Relaxed structures from a DFT study of In at the Σ5 (310)[001] symmetric tilt grain boundary in fcc Ir

They can include metastable forms and reference structures, such as a clean host or a free molecule. Learned potentials proposed many of the starting structures, and made any amorphous part.

A periodic cell (InIr175), relaxed in r2SCAN with the first 24 atoms held:
176
Lattice="7.69 6.0794 0 -7.69 6.0794 0 0 0 27.5599" pbc="T T T"
Ir -0.961 2.527 0.591
Ir 2.884 2.526 0.591
Ir -0.961 8.606 0.591
Ir 2.884 8.606 0.591
Ir -6.729 6.672 1.089
Ir -2.884 6.672 1.089
Ir 0.961 6.672 1.089
Ir 4.806 6.672 1.089
Ir -4.806 4.866 1.811
Ir -0.961 4.866 1.811
Ir 2.884 4.866 1.811
Ir -0.961 10.945 1.811
Ir -0.961 1.826 25.749
Ir -4.806 7.905 25.749
Ir -0.961 7.905 25.749
Ir 2.884 7.905 25.749
Ir -2.884 3.633 26.471
Ir 0.961 3.632 26.471
Ir -2.884 9.712 26.471
Ir 0.961 9.712 26.471
Ir -4.806 5.566 26.968
Ir -0.961 5.566 26.968
Ir 2.884 5.566 26.968
Ir 6.729 5.566 26.968
Ir -2.882 3.012 2.313
Ir 0.961 3.012 2.313
Ir -2.883 9.093 2.311
Ir 0.961 9.093 2.311
Ir -0.962 1.214 2.916
Ir -4.805 7.297 2.91
Ir -0.961 7.295 2.91
Ir 2.883 7.296 2.91
Ir -6.728 5.44 3.536
Ir -2.885 5.441 3.538
Ir 0.959 5.441 3.538
Ir 4.803 5.44 3.536
Ir -0.963 3.626 4.183
Ir 2.882 3.625 4.181
Ir -0.963 9.706 4.182
Ir 2.882 9.705 4.181
Ir 0.96 1.812 4.75
Ir -2.882 7.891 4.751
Ir 0.958 7.891 4.751
Ir 4.805 7.891 4.75
Ir -4.805 6.057 5.351
Ir -0.962 6.058 5.353
Ir 2.881 6.057 5.351
Ir 6.728 6.055 5.361
Ir -2.887 4.239 5.971
Ir 0.961 4.238 5.972
Ir 4.804 4.239 5.97
Ir 0.959 10.319 5.969
Ir -0.963 2.393 6.595
Ir 2.888 2.398 6.594
Ir -0.964 8.472 6.6
Ir 2.876 8.477 6.593
Ir -6.72 6.682 7.171
Ir -2.885 6.675 7.169
Ir 0.959 6.675 7.169
Ir 4.793 6.682 7.172
Ir -4.812 4.83 7.792
Ir -0.963 4.831 7.794
Ir 2.886 4.83 7.793
Ir -0.962 10.918 7.777
Ir -2.887 3.013 8.403
Ir 0.958 3.012 8.403
Ir -2.878 9.096 8.42
Ir 0.95 9.095 8.42
Ir -0.964 1.183 9.017
Ir -4.81 7.262 9.007
Ir -0.965 7.269 9.034
Ir 2.882 7.263 9.007
Ir -6.741 5.443 9.578
Ir -2.886 5.447 9.582
Ir 0.958 5.447 9.582
Ir 4.813 5.442 9.578
Ir -0.964 3.605 10.218
Ir 2.879 3.627 10.22
Ir -0.963 9.724 10.247
Ir 2.884 9.707 10.22
Ir 0.958 1.765 10.857
Ir -2.892 7.849 10.854
Ir 0.96 7.849 10.855
Ir 4.803 7.846 10.857
Ir -0.965 6.001 11.412
Ir -4.811 6.065 11.435
Ir 2.88 6.065 11.435
Ir 6.724 6.05 11.465
Ir -2.886 4.198 11.942
Ir 0.954 4.197 11.941
Ir 4.752 4.233 11.956
Ir 1.006 10.311 11.957
Ir -0.964 2.409 12.693
Ir 2.889 2.408 12.683
Ir 2.872 8.486 12.684
In -0.964 8.44 12.998
Ir -2.936 6.49 13.192
Ir 1.007 6.489 13.192
Ir -6.721 6.561 13.194
Ir 4.793 6.561 13.194
Ir -2.883 3.578 14.366
Ir 0.959 3.579 14.366
Ir -2.967 9.712 14.384
Ir 1.041 9.711 14.385
Ir -4.799 5.523 14.916
Ir -0.964 5.506 14.879
Ir 2.87 5.524 14.917
Ir 6.726 5.521 14.883
Ir 0.959 1.241 15.594
Ir -2.896 7.325 15.581
Ir 0.966 7.324 15.581
Ir 4.802 7.32 15.595
Ir -0.964 3.087 16.1
Ir 2.862 3.088 16.122
Ir -0.964 9.183 16.072
Ir 2.901 9.168 16.122
Ir -2.88 4.889 16.704
Ir 0.951 4.888 16.704
Ir 4.805 4.89 16.719
Ir 0.957 10.97 16.719
Ir -4.808 6.739 17.33
Ir -0.964 6.741 17.314
Ir 2.881 6.738 17.331
Ir 6.726 6.735 17.33
Ir -2.88 2.468 17.977
Ir 0.957 2.467 17.978
Ir -2.878 8.55 17.962
Ir 0.955 8.55 17.962
Ir -4.807 4.278 18.546
Ir -0.963 4.276 18.543
Ir 2.88 4.279 18.546
Ir -0.964 10.36 18.546
Ir -2.884 6.109 19.141
Ir 0.956 6.109 19.141
Ir -6.728 6.11 19.153
Ir 4.801 6.11 19.153
Ir -0.962 1.84 19.766
Ir -4.804 7.923 19.765
Ir -0.963 7.922 19.759
Ir 2.88 7.923 19.765
Ir -2.886 3.681 20.392
Ir 0.96 3.681 20.392
Ir -2.886 9.76 20.389
Ir 0.96 9.76 20.389
Ir -4.805 5.476 20.961
Ir -0.962 5.475 20.958
Ir 2.881 5.476 20.961
Ir 6.728 5.476 20.961
Ir 0.962 1.236 21.589
Ir -2.884 7.314 21.585
Ir 0.959 7.314 21.585
Ir 4.803 7.315 21.589
Ir -0.961 3.048 22.206
Ir 2.884 3.048 22.206
Ir -0.961 9.127 22.204
Ir 2.884 9.128 22.206
Ir -2.883 4.877 22.809
Ir 0.961 4.877 22.809
Ir 4.805 4.876 22.809
Ir 0.962 10.956 22.809
Ir -4.807 6.688 23.376
Ir -0.963 6.687 23.374
Ir 2.881 6.688 23.376
Ir 6.727 6.686 23.374
Ir -2.884 2.418 24.024
Ir 0.961 2.419 24.024
Ir -2.884 8.498 24.023
Ir 0.961 8.497 24.023
Ir -4.805 4.267 24.647
Ir -0.96 4.268 24.649
Ir 2.885 4.268 24.648
Ir -0.96 10.347 24.647
Ir -6.728 6.061 25.246
Ir -2.883 6.061 25.247
Ir 0.962 6.062 25.247
Ir 4.808 6.061 25.246

A periodic cell (InIr175), relaxed in r2SCAN with the first 24 atoms held:
176
Lattice="7.69 6.0794 0 -7.69 6.0794 0 0 0 27.5599" pbc="T T T"
Ir -0.961 2.527 0.591
Ir 2.884 2.526 0.591
Ir -0.961 8.606 0.591
Ir 2.884 8.606 0.591
Ir -6.729 6.672 1.089
Ir -2.884 6.672 1.089
Ir 0.961 6.672 1.089
Ir 4.806 6.672 1.089
Ir -4.806 4.866 1.811
Ir -0.961 4.866 1.811
Ir 2.884 4.866 1.811
Ir -0.961 10.945 1.811
Ir -0.961 1.826 25.749
Ir -4.806 7.905 25.749
Ir -0.961 7.905 25.749
Ir 2.884 7.905 25.749
Ir -2.884 3.633 26.471
Ir 0.961 3.632 26.471
Ir -2.884 9.712 26.471
Ir 0.961 9.712 26.471
Ir -4.806 5.566 26.968
Ir -0.961 5.566 26.968
Ir 2.884 5.566 26.968
Ir 6.729 5.566 26.968
Ir -2.883 3.021 2.311
Ir 0.962 3.021 2.311
Ir -2.883 9.099 2.312
Ir 0.962 9.101 2.311
Ir -0.962 1.226 2.91
Ir -4.806 7.305 2.909
Ir -0.961 7.305 2.909
Ir 2.884 7.306 2.91
Ir -6.732 5.455 3.535
Ir -2.885 5.454 3.536
Ir 0.961 5.455 3.535
Ir 4.805 5.455 3.534
Ir -0.963 3.642 4.183
Ir 2.881 3.643 4.18
Ir -0.962 9.722 4.179
Ir 2.881 9.722 4.183
Ir 0.962 1.831 4.749
Ir -2.884 7.911 4.748
Ir 0.959 7.911 4.749
Ir 4.805 7.913 4.751
Ir 2.887 6.081 5.349
Ir 6.724 6.081 5.349
Ir -4.808 6.081 5.351
Ir -0.962 6.081 5.351
Ir -2.886 4.266 5.971
Ir 0.96 4.267 5.97
Ir 4.805 4.265 5.975
Ir 0.959 10.345 5.97
Ir -0.963 2.427 6.597
Ir 2.883 2.428 6.591
Ir -0.965 8.508 6.591
Ir 2.882 8.506 6.597
Ir -6.732 6.713 7.162
Ir -2.887 6.707 7.165
Ir 0.96 6.712 7.162
Ir 4.804 6.709 7.168
Ir -4.809 4.87 7.791
Ir -0.962 4.87 7.791
Ir 2.876 4.872 7.796
Ir -0.958 10.951 7.795
Ir -2.887 3.054 8.412
Ir 0.961 3.052 8.409
Ir -2.886 9.148 8.396
Ir 0.956 9.132 8.409
Ir -0.964 1.225 9.013
Ir -4.805 7.308 9.009
Ir -0.968 7.307 9.009
Ir 2.881 7.304 9.012
Ir -6.737 5.496 9.573
Ir -2.886 5.495 9.603
Ir 0.965 5.496 9.573
Ir 4.803 5.501 9.592
Ir -0.962 3.682 10.225
Ir 2.876 3.681 10.233
Ir -0.959 9.76 10.232
Ir 2.878 9.762 10.226
Ir -2.887 7.941 10.799
Ir 4.802 7.882 10.847
Ir 0.961 1.836 10.856
Ir 0.953 7.915 10.856
Ir -4.841 6.095 11.405
Ir -0.936 6.095 11.405
Ir 2.873 6.121 11.461
Ir 6.731 6.12 11.46
Ir -2.888 4.211 11.93
Ir 0.944 4.277 11.967
Ir 4.8 4.261 11.966
Ir 0.968 10.357 11.967
Ir -0.961 2.442 12.674
Ir 2.842 2.545 12.665
Ir 2.876 8.521 12.673
Ir -0.929 8.627 12.668
Ir -6.718 6.615 13.188
In -2.888 6.588 13.237
Ir 0.944 6.614 13.188
Ir 4.803 6.597 13.19
Ir -2.884 3.53 14.361
Ir 0.952 3.527 14.376
Ir -2.885 9.604 14.376
Ir 0.969 9.606 14.376
Ir -4.861 5.426 14.947
Ir -0.912 5.427 14.947
Ir 2.885 5.46 14.866
Ir 6.722 5.46 14.866
Ir 0.952 1.188 15.604
Ir 0.962 7.268 15.605
Ir 4.802 7.266 15.6
Ir -2.887 7.282 15.688
Ir -0.972 3.025 16.107
Ir 2.878 3.042 16.104
Ir -0.962 9.123 16.105
Ir 2.888 9.104 16.107
Ir -2.887 4.837 16.7
Ir 0.968 4.83 16.717
Ir 4.803 4.832 16.699
Ir 0.948 10.909 16.717
Ir -4.822 6.684 17.342
Ir -0.95 6.684 17.343
Ir 2.883 6.685 17.332
Ir 6.724 6.685 17.332
Ir -2.884 2.416 17.979
Ir 0.959 2.418 17.979
Ir -2.884 8.517 18.002
Ir 0.962 8.497 17.979
Ir -4.808 4.234 18.548
Ir -0.964 4.234 18.549
Ir 2.878 4.234 18.543
Ir -0.96 10.313 18.544
Ir 4.803 6.062 19.149
Ir -6.74 6.065 19.156
Ir -2.887 6.069 19.152
Ir 0.967 6.065 19.156
Ir -0.963 1.803 19.766
Ir -4.81 7.885 19.775
Ir -0.96 7.885 19.775
Ir 2.884 7.882 19.766
Ir -2.886 3.647 20.392
Ir 0.959 3.645 20.396
Ir -2.885 9.724 20.399
Ir 0.96 9.725 20.396
Ir -4.808 5.443 20.964
Ir -0.962 5.443 20.964
Ir 2.886 5.44 20.966
Ir 6.725 5.44 20.966
Ir 0.959 1.206 21.591
Ir -2.886 7.285 21.591
Ir 0.96 7.286 21.591
Ir 4.804 7.285 21.588
Ir -0.962 3.023 22.207
Ir 2.882 3.025 22.213
Ir -0.96 9.104 22.214
Ir 2.884 9.102 22.207
Ir -2.884 4.855 22.81
Ir 0.961 4.856 22.812
Ir 4.806 4.856 22.814
Ir 0.961 10.935 22.812
Ir -4.808 6.669 23.378
Ir -0.963 6.669 23.378
Ir 2.883 6.669 23.379
Ir 6.726 6.669 23.379
Ir -2.884 2.403 24.022
Ir 0.961 2.404 24.024
Ir -2.884 8.483 24.024
Ir 0.961 8.483 24.024
Ir -4.805 4.257 24.649
Ir -0.961 4.257 24.649
Ir 2.885 4.258 24.651
Ir -0.961 10.337 24.65
Ir -6.728 6.053 25.248
Ir -2.883 6.053 25.247
Ir 0.962 6.053 25.248
Ir 4.807 6.056 25.251

A periodic cell (InIr175), relaxed in r2SCAN with the first 24 atoms held:
176
Lattice="7.69 6.0794 0 -7.69 6.0794 0 0 0 27.5599" pbc="T T T"
Ir -0.961 2.527 0.591
Ir 2.884 2.526 0.591
Ir -0.961 8.606 0.591
Ir 2.884 8.606 0.591
Ir -6.729 6.672 1.089
Ir -2.884 6.672 1.089
Ir 0.961 6.672 1.089
Ir 4.806 6.672 1.089
Ir -4.806 4.866 1.811
Ir -0.961 4.866 1.811
Ir 2.884 4.866 1.811
Ir -0.961 10.945 1.811
Ir -0.961 1.826 25.749
Ir -4.806 7.905 25.749
Ir -0.961 7.905 25.749
Ir 2.884 7.905 25.749
Ir -2.884 3.633 26.471
Ir 0.961 3.632 26.471
Ir -2.884 9.712 26.471
Ir 0.961 9.712 26.471
Ir -4.806 5.566 26.968
Ir -0.961 5.566 26.968
Ir 2.884 5.566 26.968
Ir 6.729 5.566 26.968
Ir -2.883 3.018 2.312
Ir 0.962 3.021 2.313
Ir -2.883 9.097 2.313
Ir 0.962 9.1 2.312
Ir -0.957 1.224 2.908
Ir -4.806 7.304 2.912
Ir -0.961 7.303 2.912
Ir 2.88 7.303 2.908
Ir -6.731 5.452 3.538
Ir -2.886 5.454 3.536
Ir 0.96 5.452 3.537
Ir 4.805 5.453 3.538
Ir -0.966 3.639 4.18
Ir 2.881 3.64 4.185
Ir -0.962 9.72 4.185
Ir 2.885 9.719 4.181
Ir 0.96 7.907 4.75
Ir 0.961 1.828 4.75
Ir -2.884 7.908 4.753
Ir 4.805 7.907 4.757
Ir -4.806 6.078 5.352
Ir -0.963 6.078 5.353
Ir 2.885 6.077 5.354
Ir 6.725 6.077 5.354
Ir -2.885 4.263 5.967
Ir 0.957 4.265 5.971
Ir 4.805 4.255 5.973
Ir 0.963 10.344 5.97
Ir -0.956 2.427 6.6
Ir 2.882 2.421 6.601
Ir -0.961 8.5 6.601
Ir 2.874 8.506 6.601
Ir -6.731 6.701 7.169
Ir -2.886 6.708 7.171
Ir 0.96 6.701 7.169
Ir 4.805 6.71 7.155
Ir -4.807 4.869 7.793
Ir -0.964 4.868 7.793
Ir 2.883 4.862 7.797
Ir -0.964 10.94 7.798
Ir 0.943 3.045 8.398
Ir -2.887 3.062 8.415
Ir -2.886 9.134 8.436
Ir 0.975 9.125 8.398
Ir -0.965 1.222 9.008
Ir -4.804 7.298 9.019
Ir -0.968 7.298 9.019
Ir 2.881 7.301 9.009
Ir 4.804 5.499 9.546
Ir -6.737 5.492 9.592
Ir -2.886 5.479 9.588
Ir 0.965 5.492 9.592
Ir -0.958 3.67 10.231
Ir 2.849 3.659 10.219
Ir -0.931 9.738 10.218
Ir 2.876 9.75 10.231
Ir -2.887 7.852 10.845
Ir 0.982 1.833 10.862
Ir 0.934 7.912 10.862
Ir 4.802 7.897 10.859
Ir 2.849 6.172 11.433
Ir 6.756 6.171 11.432
Ir -4.817 6.091 11.466
Ir -0.959 6.092 11.467
Ir -2.888 4.254 11.967
Ir 0.978 4.259 11.967
In 4.804 4.29 12.024
Ir 0.935 10.338 11.968
Ir 2.84 2.37 12.729
Ir -0.948 2.472 12.683
Ir -0.923 8.448 12.731
Ir 2.865 8.552 12.685
Ir -6.739 6.581 13.2
Ir -2.887 6.585 13.196
Ir 0.966 6.58 13.2
Ir 4.803 6.672 13.196
Ir -2.885 3.532 14.372
Ir 0.951 3.551 14.376
Ir -2.886 9.584 14.438
Ir 0.969 9.631 14.377
Ir -4.801 5.468 14.878
Ir -0.972 5.468 14.878
Ir 2.887 5.471 14.877
Ir 6.72 5.471 14.876
Ir 0.952 1.203 15.599
Ir -2.888 7.26 15.613
Ir 0.962 7.282 15.599
Ir 4.803 7.278 15.617
Ir -0.965 3.048 16.105
Ir 2.864 3.046 16.108
Ir -0.948 9.127 16.108
Ir 2.882 9.127 16.105
Ir -2.887 4.835 16.704
Ir 0.958 4.847 16.701
Ir 4.803 4.844 16.714
Ir 0.958 10.927 16.701
Ir -4.812 6.694 17.33
Ir -0.961 6.694 17.33
Ir 2.883 6.694 17.33
Ir 6.726 6.694 17.331
Ir -2.884 2.431 17.982
Ir 0.956 2.428 17.978
Ir -2.884 8.509 17.974
Ir 0.964 8.508 17.977
Ir -4.809 4.242 18.544
Ir -0.963 4.242 18.544
Ir 2.878 4.241 18.545
Ir -0.96 10.321 18.545
Ir -6.732 6.073 19.149
Ir -2.887 6.074 19.144
Ir 0.958 6.073 19.148
Ir 4.804 6.074 19.151
Ir -0.963 1.809 19.767
Ir -4.808 7.89 19.764
Ir -0.962 7.89 19.764
Ir 2.884 7.889 19.767
Ir -2.886 3.653 20.392
Ir 0.959 3.653 20.393
Ir -2.886 9.732 20.389
Ir 0.96 9.733 20.393
Ir -4.806 5.449 20.961
Ir -0.963 5.449 20.961
Ir 2.884 5.448 20.963
Ir 6.727 5.448 20.963
Ir 0.96 1.212 21.588
Ir -2.886 7.291 21.587
Ir 0.959 7.291 21.587
Ir 4.804 7.292 21.59
Ir -0.961 3.028 22.206
Ir 2.884 3.028 22.206
Ir -0.961 9.107 22.206
Ir 2.884 9.107 22.206
Ir -2.884 4.86 22.809
Ir 0.961 4.859 22.809
Ir 4.806 4.859 22.809
Ir 0.961 10.939 22.809
Ir -4.808 6.672 23.377
Ir -0.963 6.672 23.376
Ir 2.881 6.673 23.377
Ir 6.727 6.673 23.377
Ir -2.884 2.407 24.024
Ir 0.961 2.406 24.023
Ir -2.884 8.486 24.022
Ir 0.961 8.485 24.023
Ir -4.806 4.26 24.648
Ir -0.96 4.26 24.648
Ir 2.885 4.26 24.648
Ir -0.961 10.339 24.648
Ir -6.728 6.055 25.247
Ir -2.883 6.055 25.247
Ir 0.962 6.055 25.247
Ir 4.807 6.055 25.247

A periodic cell (InIr175), relaxed in r2SCAN with the first 24 atoms held:
176
Lattice="7.69 6.0794 0 -7.69 6.0794 0 0 0 27.5599" pbc="T T T"
Ir -0.961 2.527 0.591
Ir 2.884 2.526 0.591
Ir -0.961 8.606 0.591
Ir 2.884 8.606 0.591
Ir -6.729 6.672 1.089
Ir -2.884 6.672 1.089
Ir 0.961 6.672 1.089
Ir 4.806 6.672 1.089
Ir -4.806 4.866 1.811
Ir -0.961 4.866 1.811
Ir 2.884 4.866 1.811
Ir -0.961 10.945 1.811
Ir -0.961 1.826 25.749
Ir -4.806 7.905 25.749
Ir -0.961 7.905 25.749
Ir 2.884 7.905 25.749
Ir -2.884 3.633 26.471
Ir 0.961 3.632 26.471
Ir -2.884 9.712 26.471
Ir 0.961 9.712 26.471
Ir -4.806 5.566 26.968
Ir -0.961 5.566 26.968
Ir 2.884 5.566 26.968
Ir 6.729 5.566 26.968
Ir -2.882 3.018 2.312
Ir 0.961 3.018 2.312
Ir -2.885 9.097 2.31
Ir 0.964 9.096 2.309
Ir -0.962 1.223 2.912
Ir -4.807 7.301 2.91
Ir -0.961 7.302 2.909
Ir 2.884 7.301 2.91
Ir -6.731 5.449 3.534
Ir -2.886 5.449 3.538
Ir 0.96 5.449 3.538
Ir 4.806 5.449 3.535
Ir -0.963 3.636 4.184
Ir 2.88 3.635 4.181
Ir -0.963 9.711 4.187
Ir 2.883 9.715 4.182
Ir -2.887 7.903 4.747
Ir 0.961 7.903 4.747
Ir 0.961 1.824 4.752
Ir 4.805 7.904 4.751
Ir 6.728 6.072 5.348
Ir -4.807 6.074 5.352
Ir -0.962 6.071 5.354
Ir 2.882 6.073 5.351
Ir -2.884 4.254 5.974
Ir 0.959 4.255 5.974
Ir 4.799 4.258 5.974
Ir 0.965 10.338 5.974
Ir -0.963 2.414 6.6
Ir 2.884 2.414 6.6
Ir -0.963 8.501 6.575
Ir 2.88 8.493 6.599
Ir -6.73 6.696 7.165
Ir -2.884 6.699 7.173
Ir 0.956 6.699 7.173
Ir 4.802 6.696 7.165
Ir -4.814 4.857 7.785
Ir -0.963 4.858 7.811
Ir 2.888 4.856 7.786
Ir -0.964 10.939 7.797
Ir -2.884 3.039 8.414
Ir 0.956 3.039 8.414
Ir -2.876 9.114 8.408
Ir 0.948 9.114 8.408
Ir -0.964 1.197 9.013
Ir -4.812 7.291 9.016
Ir -0.964 7.295 9.002
Ir 2.884 7.292 9.015
Ir -6.735 5.469 9.578
Ir -2.905 5.466 9.572
Ir 0.978 5.466 9.571
Ir 4.808 5.47 9.578
Ir -0.965 3.623 10.232
Ir 2.885 3.669 10.217
Ir -0.965 9.724 10.248
Ir 2.876 9.748 10.217
Ir 0.958 1.812 10.858
Ir -2.904 7.91 10.853
Ir 0.974 7.91 10.854
Ir 4.802 7.891 10.858
Ir -4.808 6.098 11.45
Ir 2.877 6.098 11.451
Ir 6.724 6.101 11.456
In -0.965 6.065 11.613
Ir -2.967 4.226 11.976
Ir 1.036 4.226 11.975
Ir 4.799 4.258 11.966
Ir 0.959 10.337 11.966
Ir 2.888 2.432 12.682
Ir -0.965 2.454 12.679
Ir 2.873 8.511 12.682
Ir -0.966 8.671 12.748
Ir -6.73 6.59 13.188
Ir -2.992 6.604 13.231
Ir 1.062 6.605 13.232
Ir 4.801 6.59 13.188
Ir -2.889 3.554 14.381
Ir 0.964 3.554 14.381
Ir -2.901 9.628 14.379
Ir 0.976 9.626 14.379
Ir -4.827 5.462 14.899
Ir -0.963 5.485 14.893
Ir 2.899 5.463 14.899
Ir 6.727 5.489 14.874
Ir 0.958 1.208 15.595
Ir -2.882 7.285 15.617
Ir 0.953 7.286 15.619
Ir 4.803 7.288 15.595
Ir -0.964 3.06 16.1
Ir 2.88 3.054 16.109
Ir -0.964 9.134 16.095
Ir 2.882 9.133 16.109
Ir -2.887 4.852 16.707
Ir 0.958 4.852 16.708
Ir 4.809 4.85 16.706
Ir 0.951 10.93 16.706
Ir -4.812 6.704 17.332
Ir -0.964 6.706 17.335
Ir 2.885 6.704 17.333
Ir 6.726 6.705 17.326
Ir -2.881 2.436 17.975
Ir 0.958 2.436 17.974
Ir -2.885 8.521 17.981
Ir 0.961 8.521 17.981
Ir -4.809 4.249 18.546
Ir 2.882 4.25 18.546
Ir -0.963 4.25 18.545
Ir -0.963 10.328 18.545
Ir -6.732 6.08 19.147
Ir -2.889 6.082 19.149
Ir 0.961 6.082 19.149
Ir 4.805 6.08 19.148
Ir -0.962 1.817 19.764
Ir -4.808 7.897 19.766
Ir -0.962 7.897 19.769
Ir 2.884 7.897 19.767
Ir -2.886 3.659 20.391
Ir 0.96 3.659 20.39
Ir -2.886 9.738 20.393
Ir 0.96 9.739 20.393
Ir -4.808 5.455 20.963
Ir -0.962 5.455 20.961
Ir 2.884 5.454 20.963
Ir 6.728 5.454 20.962
Ir 0.959 1.218 21.588
Ir -2.886 7.297 21.589
Ir 0.96 7.296 21.589
Ir 4.805 7.297 21.588
Ir -0.961 3.032 22.205
Ir 2.883 3.033 22.207
Ir -0.961 9.112 22.208
Ir 2.885 9.112 22.208
Ir -2.884 4.863 22.809
Ir 0.961 4.863 22.809
Ir 4.806 4.864 22.81
Ir 0.961 10.943 22.81
Ir -4.808 6.676 23.377
Ir -0.963 6.675 23.376
Ir 2.882 6.676 23.377
Ir 6.727 6.676 23.376
Ir -2.883 2.409 24.023
Ir 0.961 2.409 24.023
Ir -2.884 8.489 24.024
Ir 0.961 8.489 24.024
Ir -4.805 4.261 24.648
Ir -0.96 4.261 24.648
Ir 2.885 4.262 24.648
Ir -0.96 10.341 24.648
Ir -6.728 6.057 25.248
Ir -2.883 6.056 25.247
Ir 0.963 6.056 25.247
Ir 4.807 6.056 25.247

A periodic cell (InIr175), relaxed in r2SCAN with the first 24 atoms held:
176
Lattice="7.69 6.0794 0 -7.69 6.0794 0 0 0 27.5599" pbc="T T T"
Ir -0.961 2.527 0.591
Ir 2.884 2.526 0.591
Ir -0.961 8.606 0.591
Ir 2.884 8.606 0.591
Ir -6.729 6.672 1.089
Ir -2.884 6.672 1.089
Ir 0.961 6.672 1.089
Ir 4.806 6.672 1.089
Ir -4.806 4.866 1.811
Ir -0.961 4.866 1.811
Ir 2.884 4.866 1.811
Ir -0.961 10.945 1.811
Ir -0.961 1.826 25.749
Ir -4.806 7.905 25.749
Ir -0.961 7.905 25.749
Ir 2.884 7.905 25.749
Ir -2.884 3.633 26.471
Ir 0.961 3.632 26.471
Ir -2.884 9.712 26.471
Ir 0.961 9.712 26.471
Ir -4.806 5.566 26.968
Ir -0.961 5.566 26.968
Ir 2.884 5.566 26.968
Ir 6.729 5.566 26.968
Ir -2.883 3.019 2.314
Ir 0.962 3.016 2.312
Ir -2.883 9.096 2.314
Ir 0.962 9.096 2.312
Ir -0.964 1.221 2.909
Ir -4.807 7.302 2.913
Ir -0.961 7.302 2.913
Ir 2.886 7.3 2.91
Ir -6.73 5.447 3.538
Ir -2.885 5.447 3.539
Ir 0.96 5.447 3.538
Ir 4.805 5.447 3.543
Ir -0.964 3.635 4.184
Ir 2.881 3.635 4.183
Ir -0.963 9.715 4.183
Ir 2.884 9.715 4.184
Ir 0.961 7.903 4.75
Ir 0.96 1.824 4.75
Ir -2.885 7.9 4.752
Ir 4.805 7.901 4.751
Ir -4.807 6.07 5.356
Ir -0.962 6.07 5.356
Ir 2.877 6.072 5.359
Ir 6.733 6.072 5.358
Ir 0.961 4.25 5.973
Ir -2.885 4.255 5.977
Ir 4.805 4.264 5.962
Ir 0.958 10.329 5.973
Ir -0.962 2.414 6.6
Ir 2.881 2.413 6.601
Ir -0.962 8.492 6.601
Ir 2.882 8.495 6.599
Ir -6.74 6.694 7.16
Ir -2.885 6.699 7.18
Ir 0.97 6.694 7.16
Ir 4.804 6.704 7.176
Ir -4.807 4.852 7.798
Ir -0.964 4.853 7.798
Ir 2.88 4.856 7.798
Ir -0.96 10.936 7.798
Ir -2.886 3.026 8.413
Ir 0.958 3.043 8.422
Ir -2.886 9.138 8.371
Ir 0.959 9.122 8.422
Ir -0.96 1.208 9.023
Ir -4.842 7.274 8.996
Ir -0.93 7.274 8.996
Ir 2.877 7.288 9.023
Ir -2.887 5.441 9.582
Ir -6.724 5.482 9.589
Ir 0.953 5.481 9.589
Ir 4.804 5.467 9.591
Ir -0.958 3.66 10.239
Ir 2.865 3.692 10.234
Ir 2.876 9.739 10.238
Ir -0.946 9.77 10.233
Ir 0.977 1.803 10.873
In -2.887 7.902 10.872
Ir 0.94 7.883 10.872
Ir 4.803 7.888 10.863
Ir -4.831 6.053 11.503
Ir -0.945 6.053 11.503
Ir 2.882 6.099 11.461
Ir 6.723 6.098 11.46
Ir -2.887 4.242 11.965
Ir 0.968 4.243 11.979
Ir 4.803 4.302 12.002
Ir 0.947 10.321 11.979
Ir -0.964 2.445 12.691
Ir 2.88 8.525 12.692
Ir 2.835 2.448 12.77
Ir -0.919 8.528 12.771
Ir -2.887 6.532 13.234
Ir -6.753 6.577 13.201
Ir 0.98 6.576 13.201
Ir 4.804 6.611 13.2
Ir -2.884 3.547 14.374
Ir 0.95 3.56 14.383
Ir -2.885 9.629 14.382
Ir 0.969 9.639 14.384
Ir -4.822 5.472 14.884
Ir -0.95 5.473 14.884
Ir 2.886 5.486 14.876
Ir 6.721 5.486 14.875
Ir 0.954 1.212 15.599
Ir -2.887 7.286 15.609
Ir 0.962 7.292 15.599
Ir 4.803 7.293 15.602
Ir -0.966 3.059 16.106
Ir 2.88 3.056 16.099
Ir -0.963 9.136 16.099
Ir 2.883 9.139 16.106
Ir -2.887 4.853 16.701
Ir 0.962 4.854 16.708
Ir 4.803 4.853 16.699
Ir 0.954 10.933 16.708
Ir -4.81 6.706 17.327
Ir -0.962 6.706 17.328
Ir 2.882 6.706 17.329
Ir 6.726 6.707 17.329
Ir -2.884 2.439 17.977
Ir 0.96 2.438 17.975
Ir -2.884 8.521 17.976
Ir 0.961 8.518 17.976
Ir 2.881 4.25 18.542
Ir -4.808 4.252 18.543
Ir -0.963 4.252 18.544
Ir -0.963 10.329 18.542
Ir -6.732 6.082 19.146
Ir -2.886 6.082 19.145
Ir 0.959 6.082 19.146
Ir 4.804 6.08 19.144
Ir -0.962 1.817 19.764
Ir -4.807 7.897 19.763
Ir -0.962 7.897 19.764
Ir 2.883 7.897 19.764
Ir -2.886 3.66 20.39
Ir 0.959 3.66 20.39
Ir -2.885 9.739 20.39
Ir 0.96 9.739 20.39
Ir -4.807 5.456 20.96
Ir -0.962 5.455 20.961
Ir 2.884 5.454 20.961
Ir 6.727 5.454 20.961
Ir 0.96 1.218 21.587
Ir -2.885 7.297 21.587
Ir 0.96 7.297 21.587
Ir 4.805 7.297 21.587
Ir -0.961 3.033 22.205
Ir 2.884 3.033 22.205
Ir -0.961 9.112 22.205
Ir 2.884 9.113 22.205
Ir -2.884 4.864 22.808
Ir 0.961 4.864 22.808
Ir 4.806 4.864 22.808
Ir 0.962 10.943 22.809
Ir -4.808 6.676 23.376
Ir -0.963 6.676 23.376
Ir 2.882 6.676 23.375
Ir 6.727 6.676 23.375
Ir -2.884 2.409 24.022
Ir 0.961 2.409 24.022
Ir -2.884 8.489 24.022
Ir 0.961 8.488 24.023
Ir -4.805 4.262 24.648
Ir -0.961 4.262 24.648
Ir 2.885 4.262 24.648
Ir -0.961 10.341 24.647
Ir -6.728 6.057 25.247
Ir -2.883 6.057 25.247
Ir 0.962 6.057 25.246
Ir 4.807 6.056 25.247
